Q: What does optB88-vdW//rev-vdW-DF2 give for the reaction Ru(PhEt)(chd)* → Ru(PhEt)* + chd* on Ru(0001) precovered with 0.6 PhEt per nm² (1.59 nm² cell, PhEt: ethylbenzene, chd: 1,3-cyclohexadiene) (remark: the same calculation in rev-vdW-DF2 missed its lab check on clean surfaces' barriers; the barrier may be too high, as the path starts above the reactants' lowest state; further bonds break past the saddle)?
A: The activation energy (Ea) relative to the adsorbed reactant state is 3.88 eV and the apparent activation barrier, referenced to the gas-phase reactant is 2.26 eV.